When RbAuH3 (space group I4/mmm) is calculated with DFT-HSE06, the calculated bandgap energy is 3.14 eV. When SrPt2In5 (space group Immm) is calculated with DFT-r2SCAN, the plasma frequency ω_p is 4.57 eV, the v_F,rms is 8.64 ×10⁵ m/s, the ρ_0 × λ is 21.5 ×10⁻¹⁶ Ω m², the smallest principal plasma frequency is 4.08 eV, the largest principal plasma frequency is 5.07 eV and the product of bulk resistivity and mean free path (ρ_0λ) along the optimal axis is 17.0 ×10⁻¹⁶ Ω m². We ran DFT-r2SCAN on V4SnGeC2 (space group P-6m2) and found that its volume per atom is 12.6 Å³ per atom. When Ba2Pd3In (space group R-3m) is calculated with DFT-r2SCAN, the elastic shear modulus is 16.8 GPa, the E is 46.2 GPa, the Poisson's ratio (μ) is 0.38, the theoretical density is 8.28 g/cm^3, the modulus of hydrostatic compression is 62.1 GPa and the Ranganathan–Ostoja-Starzewski anisotropy index is 1.8. When Li2CaAt4 (space group C2/m) is calculated with DFT-HSE06, the calculated bandgap energy is 3.58 eV. We ran r2SCAN+rVV10 on ScI2 (space group P63mc) and found that its width of the photon-energy range with hyperbolic dispersion is 1.12 eV and its absorptive part ε_2 of the interband dielectric function averaged from 800 to 2500 nm is 0.74. When Ba2BiGeS5 (space group Cmc21) is calculated with r2SCAN+rVV10, the elastic tensor component C44 is 17.9 GPa, the elastic tensor component C55 is 31.2 GPa and the elastic tensor component C66 is 23.8 GPa. When NiCu2Zn (space group P4/mmm) is calculated with DFT-r2SCAN, the resistivity–mean free path product along the worst axis is 18.5 ×10⁻¹⁶ Ω m².